Computed values

Co3N [P6322, hexagonal], -2.25% (11-20) biaxial strain; HSE06 hybrid DFT (remark: doubtful: the cell isn't fully relaxed); calculated band gap: 0.00 eV
Ge2LaNbO8 [I-4, tetragonal]; PET-MAD-S 1.6+D3(BJ) (machine-learned potential) (remark: without LO-TO splitting); highest zone-center phonon frequency: 785 cm⁻¹
GaInS2 [Pmn21, orthorhombic]; DFT-LDA; hole mass (harmonic mean over directions): 0.369 m_e; shear modulus (Hill average): 28.12 GPa; Young's modulus (Hill average): 69.38 GPa; highest zone-centre vibration of the computed cell: 367.8 cm⁻¹; energy of mixing from InS and GaS in the Pnnm structure: 5.090 meV/atom; Poisson's ratio (Hill average): 0.233
As2BaCaP2 [P-1, triclinic]; MACE-MPA-0 (machine-learned potential); transverse speed of sound in a polycrystal: 2.043 km/s; elastic Debye temperature: 231.1 K
F6GeLiNa [P312, trigonal]; r2SCAN meta-GGA; density: 3.380 g/cm³; mean distance to the nearest neighbour: 1.883 Å; lattice constant a: 5.032 Å; lattice constant c: 4.851 Å; mean distance from the Na site to its 6 nearest neighbours: 2.311 Å
Ca2ZrFeO6 [Fm-3m]; r2SCAN meta-GGA; net magnetic moment: 0.40 μB per atom
CGeSi [Cm, monoclinic]; DFT (PBEsol); density of states within about 0.2 eV of the Fermi level: 0.173 states/eV per atom
V3P [Pm-3n]; AM05; formation energy: -0.75 eV per atom